When C38H22 [P21/c] is calculated with DD-RSH-CAM, the computed lowest direct bandgap is 2.794 eV.

When calcium molybdenum oxide (CaMo<sub>2</sub>O<sub>4</sub>) [I4<sub>1</sub>/amd] is calculated with r²SCAN, the computed lowest direct bandgap is 1.000 eV.

We ran Hartree-Fock on B<sub>2</sub>PSb [I-42d] (using the B<sub>2</sub>PAs cell parameters) and found that its computed lowest direct bandgap is 6.950 eV.

We ran HSE on ilmenite-type calcium stannate (+2.25% shear deformation between [0001] and [1-100]) and found that its computed lowest direct bandgap is 5.095 eV, its energy relative to the unstrained structure is 1.244 meV atom⁻¹ and its shear stress is 1.314 GPa.

When cassiterite (tin dioxide) (under biaxial strain of -0.75% in the (100) plane) is calculated with TASK, the computed lowest direct bandgap is 2.852 eV. In the lab, unstrained SnO2 (P42/mnm) shows a band gap of 3.6 eV (bulk).

We ran WC on Au<sub>2</sub>BaSiS<sub>3</sub>Se [P1] and found that its computed lowest direct bandgap is 1.451 eV.

We ran HSE06+D3 on C<sub>8</sub>H<sub>18</sub>As<sub>2</sub>O<sub>4</sub> [C2/m] and found that its computed lowest direct bandgap is 5.659 eV.

We ran rev-vdW-DF2 on calcium aluminum tin oxide (CaAl<sub>2</sub>SnO<sub>6</sub>) [P-3m1] and found that its computed lowest direct bandgap is 0.549 eV.